Relaxed structures from a DFT study of interstitial O near the interface of amorphous ZrO2 on amorphous Al2O3

They can include metastable forms and reference structures, such as a clean host or a free molecule. Learned potentials proposed many of the starting structures, and made any amorphous part.

A periodic cell (Al52O159Zr40, charge +2, net moment 2 μB), relaxed in r2SCAN:
251
Lattice="11 0 0 0 11 0 0 0 23.5601" pbc="T T T"
O 0.715 4.469 0.087
Zr 10.959 6.495 0.135
Al 3.235 7.115 0.142
Zr 1.155 9.445 0.266
Zr 4.637 2.228 0.371
O 6.889 7.157 0.394
O 2.398 0.113 0.494
O 9.646 3.074 0.479
O 3.693 5.415 0.604
Zr 8.151 1.837 0.77
Zr 4.48 9.967 0.959
O 1.492 7.542 1.157
O 9.944 8.045 1.305
O 8.834 10.846 1.327
O 4.426 7.755 1.432
Zr 7.933 8.551 1.408
O 7.533 4.967 1.47
O 0.952 1.875 1.611
Zr 5.479 5.744 1.689
O 6.357 9.891 1.748
O 5.051 3.651 1.903
O 4.349 1.056 1.975
O 9.603 0.59 2.125
Zr 0.083 3.701 2.146
O 10.326 5.641 2.077
O 0.807 9.82 2.253
O 7.024 1.583 2.538
Zr 2.136 0.537 2.725
O 3.397 9.813 2.719
O 1.726 4.317 2.998
O 7.194 7.034 2.953
Zr 0.269 7.915 2.991
Zr 8.457 5.358 3.265
O 8.328 9.288 3.366
Zr 5.17 2.433 3.527
O 9.551 3.507 3.562
O 4.654 6.141 3.568
O 2.111 7.082 3.594
Zr 3.858 8.042 3.608
Zr 7.082 10.849 3.59
O 3.339 1.507 4.129
O 6.969 3.942 4.125
O 9.658 6.989 4.203
O 0.96 0.778 4.413
O 5.782 9.37 4.443
Zr 2.701 5.13 4.51
O 8.822 0.513 4.659
O 4.366 3.857 4.657
O 0.308 8.902 4.792
Zr 7.573 7.991 4.853
Zr 8.398 2.508 5.042
O 6.378 1.385 5.067
O 7.495 6.07 5.511
Zr 10.579 10.666 5.458
O 1.84 3.509 5.581
O 3.511 8.297 5.614
Zr 5.814 4.774 5.843
Zr 2.357 1.51 5.947
O 1.389 6.087 5.919
O 9.038 8.994 5.956
Zr 10.573 7.298 6.153
O 10.119 2.257 6.263
O 10.02 5.272 6.294
O 4.013 5.813 6.388
O 4.157 0.519 6.475
Zr 4.835 9.572 6.452
O 7.578 3.504 6.645
O 6.641 8.546 6.669
O 1.365 10.909 6.749
Zr 0.643 4.21 7.041
O 4.867 3.321 7.165
Zr 2.783 7.063 7.4
O 0.969 8.211 7.407
Zr 5.822 1.548 7.503
O 7.89 0.892 7.551
Zr 8.412 5.244 7.63
O 10.033 10.583 7.552
Zr 7.992 9.783 7.661
O 6.355 5.468 7.831
O 1.533 2.411 7.895
O 9.295 7.229 7.867
O 3.735 8.854 8.102
O 5.92 10.469 8.101
Zr 9.702 1.692 8.204
O 9.964 3.854 8.444
O 1.529 5.535 8.36
Zr 0.876 9.954 8.494
Zr 5.054 4.38 8.95
O 4.164 1.168 9.119
O 6.269 2.636 9.207
O 3.996 6.249 9.428
O 0.098 0.785 9.523
O 8.451 9.375 9.55
O 3.212 3.773 9.658
O 8.447 5.577 9.675
Zr 4.367 10.117 9.69
Zr 2.233 1.888 9.809
O 2.275 10.567 9.869
Zr 9.431 7.423 9.989
O 9.007 2.16 10.077
O 1.917 7.593 10.089
O 0.062 8.754 10.079
O 5.859 8.579 10.222
Zr 2.067 5.415 10.321
O 0.891 3.742 10.631
Zr 9.569 4.062 10.636
O 5.771 0.013 10.96
Zr 5.514 2.013 11.022
O 5.522 4.236 11.027
O 10.647 6.064 11.086
Zr 4.679 7.217 11.118
Zr 7.322 9.707 11.283
O 3.634 8.962 11.396
Zr 10.206 0.908 11.466
O 3.626 1.85 11.525
O 8.475 7.91 11.667
Zr 1.518 8.992 11.692
O 1.267 1.478 11.788
O 8.237 0.417 11.943
O 3.127 6.118 12.067
O 10.185 2.796 12.247
O 8.246 4.442 12.16
Al 6.539 4.804 12.3
O 6.255 6.571 12.252
O 10.92 10.138 12.316
Al 0.896 3.242 12.383
O 6.416 2.201 12.867
Al 10.759 6.289 12.888
Al 2.706 1.282 12.956
O 1.073 7.511 13.055
O 0.684 4.828 13.236
Al 7.588 7.381 13.201
O 6.971 9.129 13.22
O 2.092 10.487 13.399
Al 8.09 1.414 13.503
O 2.18 2.93 13.598
O 9.109 6.317 13.698
O 4.207 0.67 13.825
O 9.816 0.805 13.842
Al 2.74 6.62 13.799
O 6.625 4.657 14.062
O 3.535 8.221 14.149
Al 0.284 10.712 14.097
Al 8.404 4.584 14.186
Al 5.583 1.6 14.351
O 8.629 2.854 14.47
Al 3.563 10.04 14.453
O 4.378 5.902 14.589
O 6.989 0.535 14.672
Al 1.507 4.092 14.884
O 6.778 7.305 14.941
Al 6.838 9.777 14.872
O 0.823 1.193 15.128
Al 10.19 2.13 15.131
Al 4.91 7.566 15.19
Al 5.39 4.663 15.302
O 1.959 5.837 15.258
O 10.781 9.642 15.408
O 5.193 2.872 15.529
O 10.807 3.838 15.506
O 5.174 9.51 15.451
O 8.191 9.201 15.849
O 8.414 5.21 15.999
O 3.021 10.767 15.973
Al 8.177 7.332 16.144
O 2.368 3.178 16.197
Al 2.167 1.313 16.261
O 9.958 7.085 16.398
O 9.551 1.194 16.505
Al 10.214 5.185 16.633
Al 9.312 10.394 16.585
Al 0.053 8.447 16.688
O 4.35 7.356 16.858
Al 2.232 6.236 17.007
O 5.844 4.888 17.066
Al 4.349 10.296 17.183
O 5.252 0.757 17.345
Al 5.466 2.422 17.293
O 1.623 7.909 17.336
Al 7.632 4.616 17.521
O 7.214 2.819 17.557
O 0.689 5.497 17.556
O 7.358 7.18 17.735
Al 8.44 1.589 17.788
O 10.35 9.666 17.842
O 8.021 10.892 17.9
O 2.445 1.518 17.966
Al 2.519 3.366 17.976
Al 5.613 7.629 18.033
O 9.56 4.323 18.116
O 3.175 5.181 18.088
O 5.556 9.356 18.244
O 2.982 10.044 18.407
O 4.365 3.148 18.576
Al 4.886 4.969 18.631
Al 2.125 8.634 18.878
Al 6.943 10.113 19.021
O 1.158 3.529 19.145
Al 0.124 5.019 19.23
O 7.597 5.064 19.27
O 9.103 1.978 19.351
O 5.336 6.565 19.395
Al 2.653 0.465 19.46
Al 7.97 6.885 19.527
Al 10.664 10.329 19.462
O 9.703 6.804 19.695
O 0.817 0.592 19.758
Al 8.799 3.77 19.773
O 7.591 8.709 19.896
O 0.681 8.947 19.869
O 3.046 7.869 20.144
O 1.085 6.208 20.199
O 6.693 0.363 20.32
Al 0.96 2.273 20.372
O 5.338 4.376 20.423
O 2.714 1.952 20.494
Al 3.941 3.172 20.56
Al 10.971 7.525 20.619
O 9.403 10.655 20.636
O 10.249 4.171 20.718
Al 8.264 1.2 20.765
O 3.732 10.572 20.779
Al 2.665 6.283 21.003
O 7.846 2.99 21.098
Al 5.639 6.012 21.194
O 2.984 4.509 21.337
O 7.273 6.781 21.344
Al 5.261 0.226 21.443
Al 3.959 8.806 21.375
O 5.032 2.175 21.582
Al 7.202 8.544 21.639
Al 6.34 3.403 21.801
O 5.627 9.297 21.796
O 4.286 6.919 21.947
O 0.431 2.355 22.082
O 10.951 8.082 22.333
Al 9.457 10.453 22.396
O 8.439 0.899 22.539
Al 10.345 3.807 22.513
O 6.192 4.967 22.649
O 1.926 6.342 22.654
O 9.369 5.451 22.863
O 8.313 9.174 22.864
O 3.107 8.875 23.048
Al 2.473 4.539 23.1
O 0.024 10.908 23.068
O 5.141 0.339 23.22
Al 7.677 5.705 23.294
Al 1.311 1.499 23.43
O 2.767 2.767 23.403
O 6.594 2.665 23.47

A periodic cell (Al52O159Zr40), relaxed in r2SCAN:
251
Lattice="11 0 0 0 11 0 0 0 23.5601" pbc="T T T"
O 0.714 4.444 0.086
Zr 10.966 6.47 0.134
Al 3.247 7.099 0.126
Zr 1.141 9.438 0.252
Zr 4.667 2.217 0.394
O 6.889 7.135 0.386
O 2.38 0.084 0.486
O 9.634 3.023 0.489
O 3.704 5.398 0.591
Zr 8.164 1.727 0.772
Zr 4.476 9.966 1.004
O 8.78 10.689 1.067
O 1.479 7.538 1.159
O 9.925 7.997 1.262
O 4.395 7.737 1.438
Zr 7.919 8.594 1.36
O 7.517 4.952 1.51
O 0.945 1.865 1.592
Zr 5.47 5.73 1.724
O 6.301 9.831 1.796
O 5.025 3.652 1.937
O 4.242 1.05 1.962
O 10.346 5.631 2.081
O 9.155 0.49 2.242
Zr 0.067 3.68 2.156
O 0.762 9.823 2.233
O 6.817 1.567 2.425
Zr 2.11 0.537 2.713
O 3.362 9.803 2.751
O 1.723 4.261 3.02
O 7.169 7.033 2.977
Zr 0.189 7.914 2.961
Zr 8.444 5.378 3.304
O 8.436 9.244 3.317
Zr 5.149 2.381 3.545
Zr 7.326 10.948 3.533
O 9.568 3.517 3.589
O 4.604 6.123 3.566
O 2.022 7.019 3.595
Zr 3.718 7.981 3.565
O 3.323 1.501 4.134
O 7.023 3.993 4.152
O 9.675 6.976 4.215
O 0.956 0.8 4.415
Zr 2.704 5.077 4.53
O 6.015 9.552 4.527
O 4.396 3.848 4.677
O 8.908 0.58 4.771
Zr 7.59 8.049 4.837
O 0.344 8.877 4.786
O 6.47 1.482 5.039
Zr 8.451 2.579 5.125
O 7.509 6.114 5.525
Zr 10.636 10.639 5.465
O 1.861 3.501 5.616
O 3.591 8.319 5.56
Zr 5.84 4.802 5.851
Zr 2.375 1.5 5.965
O 1.419 6.073 5.95
O 9.074 9.01 5.955
Zr 10.619 7.299 6.16
O 10.173 2.397 6.335
O 10.038 5.29 6.311
O 4.2 0.546 6.443
O 4.036 5.834 6.372
Zr 4.909 9.592 6.408
O 7.599 3.557 6.693
O 6.674 8.52 6.715
O 1.381 10.904 6.737
Zr 0.653 4.222 7.072
O 4.893 3.355 7.173
Zr 2.836 7.057 7.433
O 1.023 8.217 7.423
O 7.917 0.948 7.536
Zr 5.85 1.583 7.492
Zr 8.002 9.82 7.642
O 10.041 10.625 7.552
Zr 8.425 5.308 7.656
O 6.376 5.497 7.835
O 1.544 2.417 7.914
O 9.355 7.257 7.881
O 3.785 8.858 8.084
O 5.949 10.508 8.064
Zr 9.709 1.74 8.232
O 1.564 5.563 8.395
O 9.984 3.909 8.495
Zr 0.833 9.961 8.521
Zr 5.094 4.397 8.968
O 4.147 1.193 9.08
O 6.288 2.622 9.206
O 4.079 6.21 9.394
O 0.086 0.818 9.539
O 8.416 9.393 9.53
O 3.252 3.757 9.683
O 8.454 5.621 9.689
Zr 4.36 10.172 9.658
Zr 2.239 1.909 9.815
O 2.264 10.582 9.831
Zr 9.472 7.479 9.999
O 8.998 2.2 10.09
O 0.058 8.812 10.052
O 5.789 8.607 10.23
Zr 2.136 5.435 10.361
O 2.239 7.499 10.374
O 0.894 3.773 10.654
Zr 9.575 4.104 10.653
O 5.822 0.063 10.862
Zr 5.524 2.04 11.034
O 5.559 4.196 11.032
O 10.634 6.106 11.116
Zr 4.454 7.348 11.103
Zr 7.284 9.701 11.256
Zr 10.197 0.904 11.473
O 3.635 1.797 11.529
O 3.664 9.206 11.502
O 8.449 7.926 11.653
Zr 1.545 8.989 11.658
O 1.26 1.485 11.795
O 8.237 0.405 11.944
O 8.216 4.494 12.168
O 3.221 5.944 12.178
O 6.155 6.642 12.231
O 10.171 2.802 12.257
Al 6.498 4.907 12.28
O 10.909 10.134 12.321
Al 0.883 3.251 12.386
O 6.415 2.157 12.884
Al 10.761 6.314 12.911
Al 2.695 1.271 12.958
O 1.109 7.498 13.072
Al 7.533 7.402 13.165
O 6.952 9.155 13.213
O 0.639 4.821 13.266
O 2.071 10.489 13.42
Al 8.078 1.4 13.503
O 2.174 2.932 13.597
O 9.086 6.354 13.705
O 4.192 0.665 13.849
O 9.804 0.8 13.85
Al 2.751 6.579 13.813
O 6.596 4.669 14.041
Al 8.379 4.589 14.14
O 3.542 8.199 14.138
Al 0.276 10.699 14.087
Al 5.58 1.577 14.362
Al 3.548 10.024 14.438
O 8.617 2.86 14.46
O 6.992 0.524 14.7
O 4.363 5.89 14.665
Al 1.496 4.079 14.887
O 6.758 7.319 14.928
Al 6.831 9.762 14.874
O 0.816 1.19 15.123
Al 10.182 2.128 15.118
Al 4.9 7.557 15.196
Al 5.388 4.645 15.305
O 1.942 5.819 15.271
O 10.774 9.641 15.417
O 5.198 2.857 15.533
O 10.806 3.818 15.528
O 5.163 9.507 15.454
O 8.191 9.187 15.844
O 8.402 5.209 15.979
O 3.001 10.738 15.973
Al 8.175 7.311 16.109
O 2.368 3.161 16.196
Al 2.159 1.295 16.254
O 9.955 7.076 16.396
O 9.555 1.19 16.493
Al 10.208 5.175 16.626
Al 9.309 10.389 16.574
Al 0.041 8.443 16.696
O 4.325 7.375 16.868
Al 2.222 6.224 17.01
O 5.837 4.879 17.066
Al 4.337 10.273 17.17
O 5.231 0.742 17.341
Al 5.461 2.405 17.294
O 1.61 7.9 17.341
O 7.209 2.811 17.549
Al 7.623 4.614 17.505
O 0.676 5.493 17.562
O 7.35 7.16 17.706
Al 8.446 1.592 17.768
O 10.335 9.665 17.849
O 8.005 10.901 17.869
O 2.434 1.501 17.96
Al 2.512 3.348 17.975
Al 5.608 7.617 18.025
O 9.546 4.31 18.1
O 3.166 5.165 18.085
O 5.551 9.345 18.23
O 2.979 10.031 18.41
O 4.36 3.133 18.568
Al 4.877 4.954 18.631
Al 2.119 8.623 18.88
Al 6.933 10.117 18.989
O 1.141 3.518 19.135
Al 0.11 5.016 19.234
O 7.591 5.061 19.248
O 9.124 1.966 19.324
O 5.315 6.553 19.378
Al 2.649 0.453 19.46
Al 7.978 6.879 19.495
Al 10.65 10.318 19.481
O 9.716 6.775 19.67
O 0.816 0.578 19.757
Al 8.789 3.762 19.755
O 7.627 8.72 19.828
O 0.67 8.931 19.863
O 3.036 7.862 20.15
O 1.089 6.192 20.202
O 6.678 0.358 20.285
Al 0.953 2.262 20.365
O 5.323 4.37 20.417
O 2.71 1.95 20.477
Al 3.942 3.16 20.57
Al 10.969 7.507 20.616
Al 8.257 1.186 20.72
O 10.23 4.159 20.717
O 9.4 10.651 20.657
O 3.718 10.573 20.785
O 7.81 2.972 21.026
Al 2.67 6.268 21.007
Al 5.658 6.004 21.182
O 2.975 4.492 21.335
O 7.263 6.801 21.262
Al 5.261 0.214 21.443
Al 3.955 8.802 21.375
O 5.033 2.159 21.578
Al 7.213 8.548 21.564
O 5.634 9.292 21.723
Al 6.35 3.381 21.811
O 4.293 6.901 21.937
O 0.438 2.356 22.073
O 10.963 8.045 22.324
O 8.41 0.942 22.473
Al 10.333 3.779 22.526
Al 9.423 10.496 22.463
O 6.238 4.963 22.618
O 1.933 6.32 22.659
O 8.306 9.147 22.796
O 9.36 5.415 22.878
O 3.111 8.858 23.042
O 0.058 10.914 23.004
Al 2.476 4.511 23.103
O 5.15 0.312 23.227
Al 1.313 1.476 23.417
O 2.789 2.743 23.392
Al 7.685 5.657 23.374
O 6.601 2.661 23.469

A periodic cell (Al52O159Zr40, charge +2), relaxed in HSE06:
251
Lattice="11 0 0 0 11 0 0 0 23.5601" pbc="T T T"
Zr 1.22 9.488 0.1
O 0.73 4.556 0.15
Zr 10.976 6.542 0.245
Zr 4.658 2.253 0.396
O 2.351 0.191 0.507
O 9.614 3.094 0.526
O 3.886 5.43 0.517
O 6.755 7.095 0.564
Zr 8.109 1.863 0.751
O 9.031 10.742 1.026
O 9.546 7.799 1.124
Zr 7.77 8.722 1.072
Zr 4.392 10.059 1.088
O 1.165 7.875 1.467
O 4.251 7.855 1.47
O 0.938 1.994 1.624
O 7.48 4.947 1.618
O 6.277 9.938 1.776
Zr 5.37 5.761 1.949
O 0.032 9.98 1.94
O 10.08 -0.001 1.958
O 4.328 1.063 2.013
O 5.059 3.636 1.992
Zr 0.04 3.801 2.215
O 10.327 5.742 2.189
O 7.061 1.483 2.477
O 2.944 9.87 2.604
Zr 2.2 0.802 2.771
Zr 10.491 7.973 2.984
O 1.659 4.254 3.134
O 8.373 9.011 3.085
Zr 2.88 7.912 3.306
Zr 8.288 5.271 3.436
O 3.871 6.138 3.359
O 6.648 6.67 3.38
Zr 5.273 2.401 3.596
O 9.516 3.561 3.614
Zr 7.309 10.742 3.657
O 1.165 7.072 3.965
O 9.043 0.693 4.242
O 3.38 1.649 4.162
O 6.961 3.845 4.21
O 9.327 6.926 4.339
O 1.044 0.696 4.402
O 5.965 9.487 4.5
O 4.479 3.918 4.692
Zr 2.719 4.939 4.665
O 10.837 8.966 4.832
Zr 7.428 7.903 4.899
O 6.526 1.337 5.014
Zr 8.407 2.462 5.048
O 3.412 8.422 5.121
Zr 10.414 10.804 5.508
O 8.396 9.662 5.61
O 1.856 3.359 5.684
O 7.521 5.931 5.685
Zr 2.348 1.365 6.009
Zr 5.852 4.718 6.045
Zr 10.966 7.134 6.002
O 1.643 5.896 6.174
Zr 4.745 9.402 6.23
O 4.146 0.377 6.333
O 10.064 1.911 6.28
O 10.249 5.184 6.287
O 4.174 5.872 6.488
O 7.772 3.454 6.692
O 6.5 8.274 6.674
O 1.268 10.827 6.74
O 4.926 3.216 7.218
Zr 0.76 4.096 7.234
O 1.101 8.07 7.411
Zr 8.546 5.248 7.526
O 9.91 10.421 7.538
Zr 5.71 1.362 7.585
O 9.371 7.304 7.607
Zr 7.813 9.672 7.582
O 7.76 0.789 7.654
Zr 2.864 6.859 7.731
O 1.611 2.271 7.916
O 6.465 5.254 7.99
O 3.754 8.697 7.987
O 5.823 10.296 7.961
Zr 9.546 1.595 8.261
O 10.037 3.709 8.406
Zr 0.731 9.861 8.458
O 1.565 5.404 8.554
O 4.031 0.973 8.929
Zr 5.136 4.207 9.072
O 6.185 2.396 9.287
O 10.976 0.69 9.506
O 8.638 5.57 9.541
O 4.125 6.025 9.465
O 8.378 9.252 9.482
Zr 4.314 10.006 9.593
Zr 2.269 1.77 9.811
O 3.248 3.614 9.764
O 2.196 10.418 9.787
Zr 9.467 7.428 9.909
O 0.069 8.687 10.022
O 8.968 2.172 10.116
O 5.773 8.495 10.2
O 2.297 7.366 10.256
Zr 2.164 5.306 10.504
O 0.858 3.704 10.649
Zr 9.616 4.051 10.636
O 5.829 10.94 10.718
O 5.597 4.026 11.103
O 10.636 6.052 11.1
Zr 4.494 7.25 11.114
Zr 5.609 1.872 11.17
Zr 7.3 9.609 11.202
O 3.646 9.087 11.45
Zr 10.197 0.844 11.475
O 3.692 1.588 11.467
O 8.459 7.836 11.583
Zr 1.548 8.913 11.572
O 1.293 1.424 11.749
O 8.235 0.328 11.932
O 8.256 4.455 12.137
O 3.253 5.908 12.208
O 6.183 6.545 12.215
O 10.189 2.728 12.252
Al 6.538 4.813 12.307
O 10.972 10.096 12.291
Al 0.893 3.164 12.379
Al 2.732 1.202 12.938
Al 10.78 6.263 12.872
O 6.483 2.094 12.962
O 1.14 7.446 13.004
Al 7.572 7.334 13.118
O 0.7 4.776 13.219
O 6.996 9.088 13.161
O 2.119 10.46 13.434
Al 8.127 1.322 13.531
O 2.215 2.878 13.558
O 9.114 6.304 13.693
O 4.264 0.628 13.815
O 9.844 0.747 13.838
Al 2.759 6.572 13.821
O 6.63 4.6 14.066
O 3.565 8.171 14.139
Al 0.328 10.664 14.077
Al 8.418 4.548 14.167
Al 5.638 1.5 14.426
Al 3.6 10.007 14.45
O 8.665 2.814 14.453
O 7.043 0.434 14.722
O 4.394 5.834 14.661
Al 6.864 9.657 14.843
Al 1.522 4.077 14.854
O 6.786 7.324 14.903
O 0.857 1.187 15.093
Al 10.233 2.116 15.097
Al 4.913 7.511 15.179
Al 5.404 4.58 15.323
O 1.948 5.824 15.266
O 5.188 9.478 15.437
O 10.806 9.644 15.426
O 10.831 3.833 15.51
O 5.245 2.764 15.613
O 8.226 9.166 15.857
O 8.43 5.199 15.986
O 3.106 10.831 15.971
Al 8.207 7.298 16.084
Al 2.178 1.342 16.239
O 2.385 3.188 16.18
O 9.974 7.076 16.401
O 9.636 1.218 16.499
Al 10.241 5.186 16.636
Al 9.316 10.418 16.569
Al 0.034 8.458 16.714
O 4.298 7.318 16.835
Al 2.257 6.26 17.002
O 5.839 4.87 17.071
Al 4.319 10.309 17.219
Al 5.515 2.376 17.391
O 1.608 7.926 17.366
Al 7.624 4.684 17.535
O 5.342 0.688 17.608
O 7.252 2.856 17.604
O 0.699 5.531 17.587
O 7.345 7.114 17.662
O 8.019 0 17.808
Al 8.534 1.669 17.762
O 10.341 9.701 17.857
O 2.435 1.55 17.952
Al 2.499 3.39 17.973
Al 5.6 7.589 17.97
O 9.562 4.374 18.136
O 3.156 5.17 18.09
O 5.482 9.301 18.193
O 2.932 10.085 18.417
O 4.365 3.148 18.589
Al 4.858 4.958 18.616
Al 6.794 10.302 18.818
Al 2.082 8.676 18.896
O 1.139 3.571 19.163
O 9.174 2.01 19.345
Al 0.118 5.074 19.26
O 7.601 5.125 19.292
O 5.29 6.56 19.335
Al 8.007 6.986 19.433
Al 2.621 0.528 19.456
Al 10.63 10.38 19.482
O 7.628 8.89 19.611
O 9.73 6.874 19.687
O 0.799 0.642 19.769
Al 8.792 3.808 19.771
O 0.653 8.998 19.907
O 3.005 7.924 20.18
O 6.662 0.429 20.271
O 1.063 6.233 20.322
Al 0.924 2.322 20.391
O 5.29 4.414 20.433
O 2.684 2.017 20.504
Al 3.901 3.237 20.612
Al 8.25 1.22 20.709
Al 10.963 7.576 20.664
O 9.404 10.726 20.69
O 10.212 4.227 20.759
O 3.708 10.668 20.756
O 7.796 2.974 21.008
Al 5.772 6.07 21.09
Al 2.665 6.344 21.06
O 7.261 7.028 21.142
Al 7.226 8.769 21.311
Al 3.976 8.924 21.296
Al 5.246 0.297 21.437
O 2.95 4.581 21.406
O 5.006 2.241 21.639
O 5.641 9.407 21.641
Al 6.351 3.461 21.762
O 4.389 6.966 21.872
O 0.444 2.454 22.122
O 0.044 8.127 22.399
O 8.36 0.99 22.517
O 6.45 5.055 22.483
Al 9.441 10.593 22.485
Al 10.342 3.878 22.559
O 8.243 9.261 22.672
O 2.038 6.482 22.826
O 0.123 10.954 22.93
O 9.386 5.499 22.982
O 3.189 8.943 23.002
O 5.07 0.347 23.237
Al 2.512 4.611 23.171
Al 1.315 1.582 23.453
O 2.804 2.839 23.472
O 6.59 2.752 23.48
Al 7.7 5.672 23.538
Al 3.605 7.139 23.5
